Computed values

[HSE06 on r2SCAN geometries] amorphous In-Zn-O with In:Zn = 1:3, O atom (bonded to 4 Zn; 3.84 Å from the defect) at interstitial H (charge +1; as a hydroxyl; nearest metals Zn at 2.3 Å, In at 2.7 Å, Zn at 2.7 Å, Zn at 2.8 Å and In at 2.8 Å) (remark: such values missed their lab check; a learned potential made the glass): ¹⁷O C_Q = 2.40 MHz
[scalar-relativistic r2SCAN] an isolated pair of neutral Xe atoms, lowest electronic state found: energy of the next electron configuration found above the lowest at 0.35 Å separation = 0.47 eV, energy of the next electron configuration found above the lowest at 0.6 Å separation = 0.69 eV, energy of the next electron configuration found above the lowest at 0.8 Å separation = 0.11 eV, energy of the next electron configuration found above the lowest at 0.9 Å separation = 0.01 eV, energy of the next electron configuration found above the lowest at 1 Å separation = 0.48 eV, energy of the next electron configuration found above the lowest at 1.1 Å separation = 0.54 eV
[r2SCAN on HSE06 geometries] ordered Hf0.5Zr0.5O2 in Pc, substitutional silicon on the hafnium site (Si_Hf), polar orthorhombic phase, Hf and Zr in alternate (001) planes, charge -1, spin 1/2, about C1 symmetry, nucleus: O with 1 Si at 1.69 Å and 2 Zr at 2.09 to 2.27 Å, 1.69 Å from the atom with the most spin: ¹⁷O quadrupole coupling constant = -3.33 MHz, net unpaired spin inside the atomic Voronoi polyhedron = 0.037 electrons
[r²SCAN] wurtzite Al0.75Sc0.25N with Si on 18.8% of the cation sites and compensating vacancies on 6.25% of the cation sites, stress-free, one quasi-random Al24Sc12Si9N48 cell, single domain (remark: not checked against measurements): second-order elastic constant C11 = 310 GPa, second-order elastic constant C12 = 142 GPa, second-order elastic constant C13 = 110 GPa, second-order elastic constant C33 = 206 GPa, second-order elastic constant C44 = 105 GPa
[PBEsol] the Si vacancy on Si-terminated MnP-type RhSi(011), ideal cut, lowest-energy termination (remark: not checked against measurements): effective energy of formation at 300 °C with respect to the bulk stoichiometric crystal = 1.31 eV
[r²SCAN] Te-doped InAs (F-43m, 2.8×10²⁰ cm⁻³, 1.56% of As sites substituted), periodic doping, neutral charge state, lattice vectors held at pristine r2SCAN+rVV10 values, SOC off (remark: not checked against measurements; the sampled k-points may miss some valleys): EF relative to the CB edge = 1.190 eV
[HSE06 on r2SCAN geometries] InGaZnO4 in a low-density amorphous state at 5.53 g/cm³, O atom (neighbours Ga at 1.83 Å (which has 4 O), Zn at 1.90 Å (4 O), Zn at 1.92 Å (5 O); 2.51 Å from the defect) at interstitial H (charge 0; as H on metal; nearest metals Zn at 1.8 Å, Zn at 1.8 Å, Zn at 2.5 Å, Zn at 2.6 Å and Ga at 2.8 Å) (remark: a learned potential made the glass; the structure isn't a minimum in HSE06; this form is never the stable one in HSE06): site-projected s spin magnetisation (PAW sphere) = 0.003 electrons, p contribution to the atom's net spin in its projector augmented-wave (PAW) sphere = 0.062 electrons
[r²SCAN] interstitially incorporated Ru in amorphous Zr2Al2O7, charge state 0, averaged over cells (remark: a learned potential made the glass): Bader charge of Ru at the transition state of migration = 0.14 e, total spin moment at the transition state (TS) of the hop = 0 μB, NN distance of Ru (migration transition state, TS) = 2.06 Å, transition-state strain energy of the glass matrix for migration = 1.88 eV
[ωB97M-V/SMD//B3LYP-D4 with 12 explicit outer waters] loss of H⁺ from [AuCl(H2O)3]²⁺ to form [AuCl(OH)(H2O)2]⁺ in aqueous solution (remark: this method missed its lab check; the method's mean absolute error on like measurements is 1.6 log units): dissociation constant (pKa, 25 °C) = -3.4, standard reaction free energy ΔG° at 25 °C = -19.3 kJ mol⁻¹
[r2SCAN + Boltzmann transport with a constant relaxation time] YOsB4 in Pbam, r²SCAN geometry, c < a < b setting (remark: this method missed its lab check on Hall coefficients for a constant mean free path): ordinary low-field Hall coefficient RH for B ∥ a at 295 K (negative for electrons) = -5.50 ×10⁻¹⁰ m³/C, initial slope dρ_H/dB of the ordinary Hall resistivity for B ∥ b at 295 K (negative if electron-like) = -5.69 ×10⁻¹⁰ m³/C, ordinary part of the weak-field Hall coefficient at 295 K for H//c (RH < 0 if electron-like) = -13.6 ×10⁻¹⁰ m³/C, direction-averaged ordinary low-field Hall coefficient RH at 295 K (negative for electrons) = -8.27 ×10⁻¹⁰ m³/C
[rev-vdW-DF2] SiH3N(CH3)2 adsorbed on (111)-oriented NiSi with Ni/Si termination after predeposition of 2.6 Si atoms/nm², 1.16 nm² of surface per periodic cell: shortest N–Si bond length between adsorbate and surface = 2.03 Å, intra-adsorbate C–N bond length = 1.50 Å, intra-adsorbate N–Si bond length = 1.84 Å, longest Si-H bond length in the adsorbate = 1.50 Å
[RPBE//rev-vdW-DF2] MoO(OH)Br2 bound to the silicon-terminated (10-11) face of hexagonal-phase MoSi2 (remark: the same calculation in rev-vdW-DF2 missed its lab check): formation energy referenced to solid Mo and gas-phase HBr, H2O and H2 = -2.21 eV
[r2SCAN+rVV10] wurtzite AlN with Ca on 8.33% of the cation sites and Hf on 8.33% of the cation sites, (0001) film at -3% biaxial strain, one quasi-random Al40Ca4Hf4N48 cell (remark: this method missed its lab check): electronic dielectric constant in the basal plane = 4.58, high-frequency dielectric constant parallel to the c axis = 4.84
[RPBE on r2SCAN geometries] an extra Mg atom in amorphous Ta4N5, relaxed from the largest voids, mean over sites (remark: not checked against measurements; a learned potential made the glass; the glass settled further at some sites): formation energy in the Mg-rich limit (bulk Mg reference) = 0.02 eV
[RPBE + transition-state theory with r2SCAN vibrations] CaSi2 in R-3m, Si-rich by 0.2 at.% (remark: the same calculation in r2SCAN missed its lab check on diffusion in compounds; a lower path may exist): Arrhenius activation energy of the c-axis mass-transport diffusion coefficient of Ca (not the tracer coefficient) at 300 °C = 4.07 eV, base-10 logarithm of the net-transport diffusion coefficient of calcium along [001], as distinct from its tracer value, in cm²/s at 100 °C = -53.6, base-10 logarithm of the net-transport diffusion coefficient of calcium along [001], as distinct from its tracer value, in cm²/s at 300 °C = -34.4, base-10 logarithm of the net-transport diffusion coefficient of calcium along [001], as distinct from its tracer value, in cm²/s at 400 °C = -29.1
[rev-vdW-DF2] PdP3 in Im-3: atomic volume = 17.2 Å^3/atom
[r2SCAN+SOC] anti-CdI2-type Ag2F, relaxed using the r2SCAN functional: ballistic-limit conductance per cross-sectional area, current crossing the (0001) plane = 0.160 ×10¹⁵ S/m², ballistic-limit conductance per cross-sectional area, current crossing the (10-10) plane = 0.386 ×10¹⁵ S/m², ballistic-limit conductance per cross-sectional area, current crossing the (11-20) plane = 0.394 ×10¹⁵ S/m², ballistic-limit conductance per cross-sectional area, current crossing the (10-11) plane = 0.361 ×10¹⁵ S/m²
[r2SCAN+rVV10] antiparallel-stacked ZrSe2 bilayer (interlayer sliding, AbC AcB → AbC BaC), stacking sequence read from the bottom up, capital letters denote anions (remark: this method missed its lab check): width of a shear domain wall in the Frenkel–Kontorova model = 4.58 nm
[RPBE at r2SCAN's lattice] wurtzite GaN, substitutional phosphorus on the gallium site (P_Ga), charge +2, C3v symmetry, local vibrational mode: the 3rd highest of 5, mainly a stretch of N-P (remark: may lie within the host's longitudinal optical band): harmonic wavenumber ν̃ = 780 1/cm
[ωB97M-V//r2SCAN+rVV10] CoCp(CO)2 adsorbed on Si(100)-(2×1), with one Cl on each dimer atom, non-dissociative adsorption, θ = 0.85 nm⁻² (remark: not checked against measurements): ΔE_ads (negative means binding) = -0.47 eV
[RPBE//rev-vdW-DF2] adsorbed N(CH3)2 on W(110) (remark: the same calculation in rev-vdW-DF2 missed its lab check): ΔE_form with CH4, NH3 and H2 gases as the energy reference = 1.77 eV
[PBEsol] P21/c phase of HfO2, epitaxial constraint: polar phase (001), biaxial strain +2%, orientation chosen by lowest energy for this phase (remark: not checked against measurements): short lattice constant of the pseudocubic cell = 5.115 Å, second-longest pseudocubic lattice parameter = 5.118 Å, largest pseudocubic lattice parameter = 5.333 Å
[r²SCAN] MnP-type NiSi(010) under a monolayer of hexagonal BN, A = 114 Å² per surface cell (remark: not checked against measurements): fraction of reflected electrons with conserved in-plane wavevector = 1, fraction of electrons reflected into a different band = 0.19
[LDA] polar orthorhombic (Pca21) HfO2 with Sc on 12.5% of the cation sites and F on 6.25% of the anion sites, zero stress, single Hf28Sc4O60F4 SQS, single domain, axis 1 ∥ long axis, axis 3 ∥ P (fluorite reference) (remark: not checked against measurements): second-order elastic constant C44 = 90 GPa, second-order elastic constant C55 = 95 GPa, second-order elastic constant C66 = 131 GPa